Calculated properties

PbMn2Cl6 (P-31m), +2% uniaxial strain along [0001], other dimensions held by r2SCAN → largest spin moment on one atom 4.531 μB, energy relative to the unstrained cell 1.202 meV/atom, uniaxial stress, positive in tension 0.829 GPa
AuCs2As (#63) by HSE06 → elastic Debye temperature 89.42 K
ScNaSe2 (#156), with the lattice vectors of CuScSe2 by PET-OMat-S (machine-learned potential) → elastic constant C11 118.5 GPa, elastic constant C12 71.67 GPa, elastic constant C13 87.90 GPa, elastic constant C33 127.2 GPa, elastic constant C44 -45.32 GPa
cubic Laves phase Rh2Eu, -3.6% isotropic strain within the (001) plane by PBEsol → density 11.57 g/cm³, mean distance to the nearest neighbour 2.714 Å, shortest distance from Eu to its first shell of neighbours 3.024 Å, longest distance from Eu to its first shell of neighbours 3.223 Å, strain normal to the (001) plane 4.463 %